According to HSE, an O vacancy with 2 N in place of 2 O beside it near the interface of orthorhombic Hf0.5Zr0.5O2(100) on amorphous Al2O3 (0.0 Å into the amorphous Al2O3 from interface 1) (remark: one site in one model; a metastable level; involves a charge at which two N have bonded as N2 or its anion; includes a wider rearrangement of the stack; this method missed its lab check) has a (+5/+4) charge transition level above the VBM of orthorhombic Hf0.5Zr0.5O2 of 2.01 eV, a (+4/+3) charge transition level above the VBM of orthorhombic Hf0.5Zr0.5O2 of 2.76 eV, a (+3/+2) charge transition level above the VBM of orthorhombic Hf0.5Zr0.5O2 of 1.92 eV and a (+2/+1) charge transition level above the VBM of orthorhombic Hf0.5Zr0.5O2 of 4.29 eV.
According to transition-state theory on HSE06//r²SCAN+rVV10 with r²SCAN+rVV10's prefactor, an individual indium adatom on the surface of monolayer 1T-SnS2 (remark: the same calculation in r2SCAN+rVV10 missed its lab check on barriers; the program warned about an electronic state; may depend on the cell and k-mesh) has a per-path rate constant for hopping in the lowest-barrier direction at 25 °C of 2e+10 s⁻¹ and a per-path rate constant for hopping in the lowest-barrier direction at 100 °C of 4.6e+10 s⁻¹.
At the r²SCAN molecular dynamics level, the recoil ejection of O from the surface of bare bixbyite In2O3(111) (kick 25° from the outward normal at a random open azimuth to the O atom, which has 3 O-In bonds to the surface and is outermost, 1.78 nm² cell at 0 K, one trajectory after a recoil of 7.03 eV) shows an attractive force drawing O back to the surface after 7.05 fs of 3.64 eV/Å, an attractive force drawing O back to the surface after 14.23 fs of 4.25 eV/Å, an attractive force drawing O back to the surface after 25.15 fs of 1.80 eV/Å, an attractive force drawing O back to the surface after 38.99 fs of 0.97 eV/Å and an attractive force drawing O back to the surface after 58.45 fs of 0.29 eV/Å.
According to HSE, lithium substituting for bismuth in alpha-dibismuth tritelluride (remark: this charge state isn't settled) has a shortest Li–Te bond length, q = 0 of 2.88 Å, a Li off-site displacement, q = 0 of 0.48 Å, a shortest Li–Te bond length, q = -2 of 2.93 Å and a Li off-site displacement, q = -2 of 0.05 Å.